crystal	case	method	remark	infrared band strength per cell for out-of-plane polarisation [km/mol]
α-cristobalite SiO2(101) with 4.9 single silanols per nm²	band of the bend of CH bonded to two C and Ru (mixed with the wag of CH2 bonded to two C; the 3rd highest in wavenumber of 8 such; one mode per cell) at the reacting site after the step Ru(chd)(CO)3 → Ru(chd)(CO)2* + CO (chd = 1,3-cyclohexadiene), 1.6 nm² cell	rev-vdW-DF2	not checked against measurements; the product may have lower forms	0.2